{"compound": "cuprite (cuprous oxide)", "system": "Na(Cu)–Zn(Cu) complex, charge -1, atom: Na with 4 O at 2.16 to 2.48 Å, part of the defect", "method": "HSE06 ΔSCF on r2SCAN geometries", "remark": "such values missed their lab check, which had only other elements", "Na 1s core-level binding energy shift relative to substitutional Na on the Cu site in charge state 0 [eV]": -0.87}
{"compound": "zinc-blende ZnS", "space_group": "F-43m", "system": "Na on Zn's site next to a vacancy of S, charge +1, atom: Na with 3 S at 2.63 Å, part of the defect", "method": "r2SCAN ΔSCF", "remark": "such values missed their lab check, which had only other elements", "Na 1s core-level binding energy shift relative to substitutional Na on the Zn site in charge state -1 [eV]": 2.48, "Na 1s BE shift due to initial-state effects, relative to the Na-on-Zn defect at q = -1 [eV]": 2.20, "final-state contribution to the Na 1s core-level shift relative to Na on the Zn site in charge state -1 [eV]": 0.28}